First-principles data

## Be2ScC2 (space group P-3m1)
r2SCAN results
ρ(300 K) for 8 nm × 8 nm wire from r2SCAN: 22.2 μΩ cm

## HgI2O6 (space group P21/c)
r2SCAN+D4 results
lowest optical phonon frequency at Γ: 46 cm-1
max. Gamma-point phonon frequency (incl. LO/TO splitting): 795 cm-1
lowest principal value of static ε_r: 13.32